Simulation summary

At the rev-vdW-DF2 level, a (110) film of Ca2YZn3 (about 8 Å thick, with Sr for the outermost Ca) shows a calculated band gap of 0.00 eV.

According to HSE06, a selenium-for-tellurium substitution (site 3 of 6) in a sheet of Sb<sub>3</sub>SnTe<sub>6</sub> (1 in 12) has a workfunction of 5.00 eV.